rev-vdW-DF2 run on substitutional Pt at the Ir site 4.4 Å below the Al/Ir-terminated IrAl(110) surface (remark: this method missed its lab check on pure metals) finished: ΔE_sub (Pt from Pt(s), Ir to Ir(s)) = 0.18 eV
DFT-r2SCAN run on Al0.83Sc0.17N:Gd (16.7 cat%), layered hexagonal structure with the layers fixed flat, zero stress, one Al32Sc8Gd8N48 special quasirandom structure (SQS) (remark: not checked against measurements) finished: lattice parameter a = 3.483 angstrom, cell length c = 4.476 angstrom